{"compound": "monoclinic YAl3N4 (yttrium aluminum nitride)", "space_group": "Cm", "system": "Zn_Y, alloy with an ordered atomic arrangement", "method": "HSE06", "closest zinc–nitrogen distance, charge state +1 [Å]": 1.93, "off-centre displacement of the Zn atom at charge +1 [Å]": 0.49, "closest zinc–nitrogen distance, charge state 0 [Å]": 2.00, "off-centre displacement of the Zn atom at charge 0 [Å]": 0.17, "closest zinc–nitrogen distance, charge state -1 [Å]": 2.00, "off-centre displacement of the Zn atom at charge -1 [Å]": 0.06}
{"compound": "monoclinic Al7 B1 N8", "space_group": "Cm", "system": "Zn_Al, ordered compound, not a random alloy, Wyckoff site 4b, 4 × N at d_avg = 1.90 Å", "method": "DD-RSH-CAM", "closest zinc–nitrogen distance, charge state -3 [Å]": 1.97, "off-centre displacement of the Zn atom at charge -3 [Å]": 0.04}
{"compound": "α-Si3N4", "space_group": "P31c", "system": "Zn on Si's site, on the 6c site with 4 N neighbours at a mean 1.73 Å", "method": "DD-RSH-CAM", "remark": "this charge state isn't settled", "closest zinc–nitrogen distance, charge state -4 [Å]": 1.92, "off-centre displacement of the Zn atom at charge -4 [Å]": 0.05}